DFT results

HSE06-D3(BJ)//r²SCAN+rVV10 with a ωB97M-V cluster correction run on Si(111), with one H on each top Si atom, etch step (*Si)2Si(OH)2 + H2O(g) + H2O(g) → (*Si)Si(OH)3 + *SiH + H2O(g) (H2O breaking the Si-Si back bond, with a second H2O as the proton's relay; once the site has reacted with 1 H2O), 1.15 nm² cell (remark: not checked against measurements; other bonds change too) finished: reaction energy (from the separated reactants to the separated products) = -0.82 eV, reaction energy (from the separated reactants to the adsorbed products, before desorption) = -1.12 eV, desorption energy of the gaseous product = 0.30 eV